Simulation summary

In experiments on unstrained GaP (F-43m), the refractive index is 3.31 (visible). In experiments on unstrained GaP (cubic, F-43m), the electronic permittivity is 9.1.
Q: What does PBEsol give for rhombohedral GaP [R-3m] (-0.75% isotropic strain within the (0001) plane) (remark: doubtful)?
A: The ε∞ (isotropic average) is 12.58 and the n_avg (long-wavelength limit, mean over directions) is 3.547.